First-principles data

## WTiSi3C5 (P3m1), -2.4% uniaxial strain along [11-20], other dimensions held
SCAN+rVV10 results
calculated energy band gap: 0.00 eV

## ordered Ga0.2Al0.8As (#119)
PET-OMAD-S (machine-learned potential) results
bulk elastic modulus: 67 GPa

## Ca2PN3 (#36)
HSE06 results
calculated energy band gap: 3.55 eV

## ordered CaSn0.5Ge0.5P2 (#82)
mBEEF results
volume per atom: 25.5 Å^3/atom